DFT results

Q: What does PET-MAD give for the (001) face of KSrRu<sub>4</sub>P<sub>4</sub> [Cmmm]?
A: The transition-state energy E<sub>TS</sub> for dissociative adsorption of N<sub>2</sub> (ML force field for both relaxation and energies) is 1.03 eV, the ΔE<sub>ads</sub> of undissociated N<sub>2</sub> (relaxed and computed with an ML potential) is -0.71 eV and the machine-learned force field (MLFF) energy of side-by-side N<sub>2</sub> dissociation products at MLFF-optimized geometries is -2.19 eV.